{"compound": "tetragonal Cu4BN2Cl", "space_group": "P4/mmm", "method": "DFT-HSE06", "computed widest band gap in the vicinity of the Fermi level [eV]": 0.420, "computed energy separation between the highest filled and lowest empty states [eV]": 0.420}
{"compound": "Al2NP", "space_group": "R3m", "system": "(11-20) surface, 6.9 Å film", "method": "DFT-PBEsol", "computed band gap [eV]": 1.30}